DFT results

(101) tetragonal Mn₃Ni₂ surface (P4/mmm), slab thickness = 10.8 Å
functional: HSE06
density of states within about 0.2 eV of the Fermi level: 0.197 states/eV per atom
spin polarisation near the Fermi level: 18.74 %
largest spin moment on one atom: 4.389 μB

(101) tetragonal Zr₄NiBi₂ surface (I4/mcm), slab thickness = 4.6 Å
functional: r2SCAN+rVV10
density of states within about 0.2 eV of the Fermi level: 0.838 states/eV per atom

LaSb2 (P4/nmm), (100) surface, 9.0 Å film
functional: N12
density of states within about 0.2 eV of the Fermi level: 0.466 states/eV per atom

orthorhombic CaAuZn₂ (Cmcm)
functional: r2SCAN+SOC
density of states within about 0.2 eV of the Fermi level: 0.507 states/eV per atom